{"formula": "Al2GdC", "sg": "R-3m, rhombohedral", "xc": "DFT-r2SCAN", "bulk modulus [GPa]": 86}
{"formula": "Hf2LuCsO6", "sg": "P-3m1, trigonal", "xc": "HSEsol", "calculated band gap [eV]": 4.13}
{"formula": "Cu2Co15Y2", "sg": "C2/m, monoclinic", "xc": "DFT-r2SCAN", "largest atomic moment [μB]": 1.96, "magnetisation [T]": 1.21, "size of the spin polarisation at Fermi level [%]": 55, "lead of parallel spins over the best other order [meV per magnetic atom]": 100}
{"formula": "TiFeCo2Al2", "sg": "P-3m1", "xc": "DFT-r2SCAN", "formation energy [eV per atom]": -0.46}
{"formula": "ThNF", "sg": "Pnma, orthorhombic", "xc": "DFT-HSE06", "magnetic moment [μB per atom]": 0.00}
{"formula": "LiAsTeS", "sg": "Cm, monoclinic", "xc": "DFT-HSE06", "calculated least direct gap [eV]": 0.51}
{"formula": "Fe2OBr4", "sg": "C2/m, monoclinic", "xc": "r2SCAN+U+rVV10", "calculated band gap [eV]": 1.90}
{"formula": "Sn2AgLi2", "sg": "I41/amd, tetragonal", "xc": "DFT-r2SCAN", "volume [Å³ per atom]": 21.0}
{"formula": "ordered Hf0.5Zr0.5O2", "sg": "P21/m, monoclinic", "xc": "DFT-r2SCAN", "density [g/cm³]": 9.23, "energy above competing phases [meV/atom]": 102, "cohesive energy [eV/atom]": 7.57}
{"formula": "Ga5Fe11Mn4", "sg": "P4/mmm, tetragonal", "xc": "DFT-r2SCAN", "volume [Å³ per atom]": 12.5}
{"formula": "CuF2", "sg": "I41/amd", "xc": "DFT-PBEsol", "width W of the frontier d bands [eV]": 3.07, "strongest hopping in the frontier d bands [eV]": 0.394, "dimensions in which the strong hoppings join the ions": 2, "spread of the frontier d orbitals' levels [eV]": 1.00}
{"formula": "Be3SiB2", "sg": "I-42d, tetragonal", "xc": "DFT-PBE", "density [g/cm³]": 2.46, "energy above competing phases [meV/atom]": -28, "cohesive energy [eV/atom]": 4.76}